Computed values

PbZrO3 in Imma, No. 74, neutral antisite lead on the zirconium sublattice (Pb_Zr), vs. pure elements, 30 atoms/cell / SOGGA (remark: doubtful: it includes the strain energy of another functional's geometry) / ΔEf 7.7 eV
(110) Y5CuIn4 surface in P4/mmm, No. 123, d_slab = 7.4 Å / DFT-HSE06 / vacuum work function 3.6 eV
double perovskite Sr2CaMoO6, tantalum substituting for molybdenum (Ta_Mo), 1 out of 4 / DFT-r2SCAN / net magnetic moment of the simulation cell (spin only) 1 μ_B / highest spin moment of any atom 0.194 μ_B
Al7P5Sb2 in Cm, No. 8, lead substituting for aluminum (Pb_Al) (site 1 of 7), 1 out of 21 / DFT (LDA) / computed energy gap between occupied and unoccupied states 0.000 eV
ordered Nb0.75Ta0.25W1.5Mo0.5 in Immm, No. 71 / SCAN+rVV10 / mean atomic volume 16 Å³/atom
(0001) Pd3In surface in P6_3/mmc, No. 194, d_slab = 6.8 Å / DFT-HSE06 / computed band gap Eg 0.0 eV
Pb8Se3Te5 in Pmm2, neutral Te vacancy (site 2 of 3), 32-atom cell / DFT-PBEsol / computed energy gap between occupied and unoccupied states 0.000 eV
galena (PbS) in Fm-3m, Se substituting for Pb, 1 in 16 / DFT-PBEsol (remark: doubtful: the moment doesn't fit the electron count, so bands are partly filled on this k-mesh) / net magnetic moment of the simulation cell (spin only) 0.667 μ_B / highest spin moment of any atom 0.161 μ_B
TaNb3V2C3 in P3m1, neutral V vacancy (site 1 of 2), 36-atom cell / HISS / average DOS within approximately ±0.4 eV of the Fermi level 0.278 states/eV per atom
(100) Ni2Si surface in P4/nmm, No. 129, d_slab = 15.3 Å / DFT (LDA) / computed band gap Eg 0.0 eV [observed: bulk Ni2Si (Pnma): band gap 0 eV (metallic, no gap)]
Pb4SSe3 in Pmm2, neutral Pb vacancy (site 1 of 3), 32-atom cell, from the pure elements / DFT (LDA) (remark: doubtful: it includes the strain energy of another functional's geometry) / ΔEf 2.7 eV
AgCuAl2Se4 in I-42m, No. 121 / MS0 / computed widest band gap in the vicinity of the Fermi level 1.125 eV / computed energy gap between occupied and unoccupied states 1.125 eV
YHf2Zn6 in P6/mmm, No. 191, neutral antisite yttrium on the zinc sublattice (Y_Zn), vs. pure elements, 27 atoms/cell / DFT (LDA) (remark: doubtful: it includes the strain energy of another functional's geometry) / ΔEf 1.7 eV
(101) TaPt surface in P4/mmm, No. 123, d_slab = 4.6 Å / DFT-PBEsol / computed band gap Eg 0.0 eV [observed: bulk TaPt (phase not stated): band gap 0 eV (a metal, no gap)]
Mg7TiH16 in Fm-3m, No. 225 / TPSS (remark: doubtful) / spin polarization near EF 28.49 %
HfZrTiPdNi3As4 in P1, No. 1, neutral vacant nickel site (Va_Ni) (4-fold site), supercell of 33 atoms / DFT-PBEsol / computed energy gap between occupied and unoccupied states 0.000 eV